Computed values

Within PBE0-D3(BJ)//ωB97X-D3(BJ), the gas-phase dissociative electron attachment e⁻ + MoMeF3 → MoF3⁻ + CH3 (remark: not checked against measurements; a ground state's spin is unsure) is found to have a 0 K thermochemical threshold energy of 1.06 eV.

the gas-phase dissociative ionization e⁻ + ReO(NH2) → Re(NH2)⁺ + O + 2 e⁻ was studied in ωB97M-V//ωB97X-D3(BJ) (remark: not checked against measurements), where its 0 K thermochemical threshold energy equals 13.95 eV.

the gas-phase dissociative ionization e⁻ + tBuCOOH → (CH3)3CCO2 + H⁺ + 2 e⁻ (parent molecule: pivalic acid) was studied in CCSD(T)//ωB97X-D3(BJ), where its 0 K thermochemical threshold energy equals 18.24 eV.

dissociative electron ionisation of an isolated BiOCl molecule into BiO⁺, atomic chlorine and 2 outgoing electrons was studied in ωB97M-V//ωB97X-D3(BJ) (remark: not checked against measurements), where its 0 K thermochemical threshold energy equals 11.10 eV.

the gas-phase dissociative electron attachment e⁻ + C2F5CH2OH → CF3CF2CH2 + OH⁻ (parent molecule: 2,2,3,3,3-pentafluoro-1-propanol) was studied in ωB97M-V//ωB97X-D3(BJ) (remark: not checked against measurements), where its 0 K thermochemical threshold energy equals 2.29 eV.

Within CCSD(T)//ωB97X-D3(BJ), dissociative electron ionisation of an isolated GaCl2(NH3) molecule into GaCl(NH3)⁺, atomic chlorine and 2 outgoing electrons (remark: not checked against measurements) is found to have a 0 K thermochemical threshold energy of 10.68 eV.

Within r2SCAN-D4//ωB97X-D3(BJ), the gas-phase dissociative ionization e⁻ + Sn(OH)(dmamp) → Sn(OH) + dmamp⁺ (rearranged) + 2 e⁻ (dmamp: 1-dimethylamino-2-methyl-2-propoxo) (remark: not checked against measurements) is found to have a 0 K thermochemical threshold energy of 8.91 eV.

Within B2GP-PLYP-D3(BJ)//ωB97X-D3(BJ), the gas-phase dissociative ionization e⁻ + SeH(OEt) → Se(OEt) + H⁺ + 2 e⁻ (remark: not checked against measurements) is found to have a 0 K thermochemical threshold energy of 16.44 eV.

the gas-phase dissociative ionization e⁻ + MoOCl(NMe2) → MoO(NMe2)⁺ + Cl + 2 e⁻ was studied in PBE0-D3(BJ)//ωB97X-D3(BJ) (remark: not checked against measurements; a ground state's spin is unsure), where its 0 K thermochemical threshold energy equals 11.61 eV.

Within B2GP-PLYP-D3(BJ)//ωB97X-D3(BJ), dissociative ionization of gaseous Te(SiH3)Cl to TeCl⁺ + SiH3 + 2e⁻ by electron impact (remark: not checked against measurements) is found to have a 0 K thermochemical threshold energy of 11.33 eV.

Within ωB97M-V//ωB97X-D3(BJ), the process e⁻ + NiCl(OH) → NiCl⁻ + OH (DEA, gas phase) (remark: not checked against measurements; a ground state's spin is unsure) is found to have a 0 K thermochemical threshold energy of 2.30 eV.

Within PBE0-D3(BJ)//ωB97X-D3(BJ), the gas-phase DEA reaction CHF2CHF2 + e⁻ → CHF2CF2⁻ + H (parent molecule: 1,1,2,2-tetrafluoroethane) (remark: not checked against measurements) is found to have a 0 K thermochemical threshold energy of 2.82 eV.

the gas-phase dissociative ionization e⁻ + SnH(vinyl) → SnH⁺ + C2H3 + 2 e⁻ was studied in ωB97M-V//ωB97X-D3(BJ) (remark: not checked against measurements), where its 0 K thermochemical threshold energy equals 9.99 eV.

Within ωB97M-V//ωB97X-D3(BJ), the gas-phase dissociative ionization e⁻ + Ru(CO)2(CNMe) → Ru(CO)2 + CNMe⁺ + 2 e⁻ (CNMe: methyl isocyanide) (remark: not checked against measurements) is found to have a 0 K thermochemical threshold energy of 13.20 eV.

the gas-phase ion-pair dissociation e⁻ + HfHF3 → HfHF2⁺ + F⁻ + e⁻ was studied in CCSD(T)//ωB97X-D3(BJ) (remark: not checked against measurements), where its 0 K thermochemical threshold energy equals 11.49 eV.

Within PBE0-D3(BJ)//ωB97X-D3(BJ), the gas-phase dissociative ionization e⁻ + C2F3 → CF2C + F⁺ + 2 e⁻ (parent molecule: trifluorovinyl radical) (remark: not checked against measurements) is found to have a 0 K thermochemical threshold energy of 22.21 eV.

the gas-phase ion-pair formation e⁻ + SnCl3(OEt) → SnCl2(OEt)⁺ + Cl⁻ + e⁻ was studied in r2SCAN-D4//ωB97X-D3(BJ) (remark: not checked against measurements), where its 0 K thermochemical threshold energy equals 8.19 eV.

Within PBE0-D3(BJ)//ωB97X-D3(BJ), the gas-phase DEA reaction PO2F + e⁻ → POF⁻ + O (remark: not checked against measurements) is found to have a 0 K thermochemical threshold energy of 3.79 eV.

the reaction RhOI2(g) + e⁻ → RhI2(g) + O⁻(g) was studied in ωB97M-V//ωB97X-D3(BJ) (remark: not checked against measurements; unsure, as CCSD(T) disagrees; a ground state's spin is unsure), where its 0 K thermochemical threshold energy equals 1.84 eV.

the gas-phase DEA reaction WOBr2 + e⁻ → WBr2⁻ + O was studied in CCSD(T)//ωB97X-D3(BJ) (remark: not checked against measurements; a large triples correction; a ground state's spin is unsure), where its 0 K thermochemical threshold energy equals 5.62 eV.

the gas-phase dissociative ionization e⁻ + C7F8 → C7F7 (SMILES F[C](F)c1c(F)c(F)c(F)c(F)c1F) + F⁺ + 2 e⁻ (parent molecule: octafluorotoluene) was studied in r2SCAN-D4//ωB97X-D3(BJ), where its 0 K thermochemical threshold energy equals 22.35 eV.

the gas-phase dissociative electron attachment e⁻ + Mo(NtBu)2(NH2) → Mo(NtBu)(NH2)⁻ + NtBu was studied in ωB97M-V//ωB97X-D3(BJ) (remark: not checked against measurements), where its 0 K thermochemical threshold energy equals 3.75 eV.

Within r2SCAN-D4//ωB97X-D3(BJ), dissociative electron ionisation of an isolated C2F3Cl molecule into CFClCF⁺, atomic fluorine and 2 outgoing electrons (parent molecule: chlorotrifluoroethylene) (remark: a ground state's spin is unsure) is found to have a 0 K thermochemical threshold energy of 14.72 eV.

Within CCSD(T)//ωB97X-D3(BJ), the gas-phase dissociative ionization e⁻ + TMDSO → (CH3)2SiHOSi(CH3)2 + H⁺ + 2 e⁻ (parent molecule: 1,1,3,3-tetramethyldisiloxane) (remark: not checked against measurements) is found to have a 0 K thermochemical threshold energy of 17.63 eV.